Within SevenNet-0 (machine-learned potential), Ag substituting for Ti in TiS2 in I41/amd (1 in 8) is found to have a substitution energy E_sub of 4.98 eV.
Within HSE06, F substituting for O in IrO2 in Pa-3 (1 in 16) is found to have a substitution energy E_sub of -0.49 eV.
In substituting for Cd (site 1 of 5) in Cd5ZnS6 in Pm (1 in 20) was studied in HSE06, where its substitution energy E_sub equals 1.22 eV.
A substitutional Ga impurity at the Mo site in tantalum tungsten molybdenum selenide TaWMo2Se8 in Imm2, orthorhombic (1 in every 4 substituted) was studied in rev-vdW-DF2 (remark: doubtful: it includes the strain energy of another functional's geometry), where its substitution energy E_sub equals 3.50 eV.
Within SCAN, a substitutional Ag impurity at the Pt site in tetragonal platinum monosulfide (1 in every 16 substituted) (remark: doubtful: it includes the strain energy of another functional's geometry) is found to have a substitution energy E_sub of 1.44 eV.
Co substituting for Si in Fe3Si in Fm-3m (1 in 8) was studied in PET-OMat-S (machine-learned potential), where its substitution energy E_sub equals 1.65 eV.
Within r²SCAN, a substitutional Au impurity at the Ni site (next to 4 Cu, 1 Sb and 3 Sn) in nickel copper tin antimonide Ni6Cu3Sn2Sb in P-3m1, trigonal (1 in every 24 substituted) is found to have a substitution energy E_sub of 0.84 eV.
Within LDA, Cd substituting for Pt in L12 Pt3In in Pm-3m (1 in 24) (remark: doubtful: it includes the strain energy of another functional's geometry) is found to have a substitution energy E_sub of -0.21 eV.